{"compound": "Ca2Zn2SiGe", "space_group": "P-6m2", "method": "DFT (r2SCAN)", "remark": "without LO-TO splitting", "highest optical phonon frequency at Γ [cm^-1]": 314}
{"compound": "YMn2SiP", "space_group": "I4mm", "method": "DFT-PBEsol", "remark": "without LO-TO splitting", "highest optical phonon frequency at Γ [cm^-1]": 400}
{"compound": "SrLa2S2F4", "space_group": "I4/mmm", "method": "hybrid DFT (HSE06)", "remark": "without LO-TO splitting", "highest optical phonon frequency at Γ [cm^-1]": 378}
{"compound": "SnV2O6", "space_group": "C2/c", "system": "on the lattice of SnNb2O6", "method": "DFT (r2SCAN)", "remark": "without LO-TO splitting", "highest optical phonon frequency at Γ [cm^-1]": 908}
{"compound": "Hg2ZnSeTe2", "space_group": "Cm", "method": "DFT (r2SCAN)", "remark": "without LO-TO splitting", "highest optical phonon frequency at Γ [cm^-1]": 204}
{"compound": "In2Ga3Al2Sb7", "space_group": "R3m", "method": "DFT (r2SCAN)", "remark": "without LO-TO splitting", "highest optical phonon frequency at Γ [cm^-1]": 322}
{"compound": "Hf2SnS2Se4", "space_group": "P3m1", "system": "+2% uniaxial strain along [11-20], other dimensions held", "method": "HSE06+D3(BJ)", "remark": "without LO-TO splitting", "highest optical phonon frequency at Γ [cm^-1]": 339}
{"compound": "NaDyS2", "space_group": "R-3m", "system": "+1% biaxial strain in the (11-20) plane", "method": "DFT-PBEsol", "remark": "without LO-TO splitting", "highest optical phonon frequency at Γ [cm^-1]": 262}
{"compound": "SnPb3CGe3", "space_group": "P3m1", "method": "DFT (r2SCAN)", "remark": "without LO-TO splitting", "highest optical phonon frequency at Γ [cm^-1]": 454}
{"compound": "V2GeSn", "space_group": "Pmm2", "method": "DFT (r2SCAN)", "remark": "without LO-TO splitting", "highest optical phonon frequency at Γ [cm^-1]": 302}
{"compound": "Ca2HfVSb4", "space_group": "P2/m", "method": "DFT-PBEsol", "remark": "without LO-TO splitting", "highest optical phonon frequency at Γ [cm^-1]": 214}
{"compound": "MoPt2Zn", "space_group": "P4/mmm", "system": "on the lattice of MoRh2Zn", "method": "DFT (r2SCAN)", "remark": "without LO-TO splitting", "highest optical phonon frequency at Γ [cm^-1]": 253}
{"compound": "Ba2SrWO6", "space_group": "Fm-3m", "method": "DFT (r2SCAN)", "remark": "without LO-TO splitting", "highest optical phonon frequency at Γ [cm^-1]": 849}
{"compound": "Ga4P2AsSb", "space_group": "P3m1", "method": "DFT-PBEsol", "remark": "without LO-TO splitting", "highest optical phonon frequency at Γ [cm^-1]": 354}
{"compound": "In2Ga5P4As3", "space_group": "Cm", "method": "DFT (r2SCAN)", "remark": "without LO-TO splitting", "highest optical phonon frequency at Γ [cm^-1]": 365}
{"compound": "YInS2", "space_group": "R-3m", "system": "on the lattice of ScInS2", "method": "MACE-MPA-0 (machine-learned potential)", "remark": "without LO-TO splitting", "highest optical phonon frequency at Γ [cm^-1]": 288}